Calculated properties

[HSE06] Al1 As1 P1 Tl1 in Cc: formation energy = -0.3 eV per atom
[mBEEF] L12 PdCu3 in Pm-3m: formation energy = -0.1 eV per atom
[OFR2] Hf1 Ir6 Ru1 in P4/mmm: formation energy = -0.4 eV per atom
[LDA] Ti2TaAlC2 in P3m1 (remark: doubtful: it includes the strain energy of another functional's geometry): formation energy = -0.8 eV per atom